First-principles data

We ran rev-vdW-DF2 on Cu5 supported on trimethylsilylated α-cristobalite SiO2(101) with OSiMe3 and OH surface densities of 2.4 and 2.4 nm⁻², respectively (lowest form found, unreacted with the surface) (remark: the same calculation in r2SCAN+rVV10 missed its lab check; an atom lies within the surface; may include a change of the surface itself; includes the cost of raising sunken adatoms to the surface; rests on an intact structure that is metastable against reacting with the surface; a cluster changed between flat and heaped in this method; the flat form isn't level) and found that its E_detach (one atom to an isolated adatom) is 1.57 eV.
When Ru_6 cluster on the clean m-WO3(001) surface (lowest form found, unreacted with the surface) is calculated with rev-vdW-DF2 (remark: the same calculation in r2SCAN+rVV10 missed its lab check; an atom lies within the surface), the E_detach (one atom to an isolated adatom) is 2.32 eV.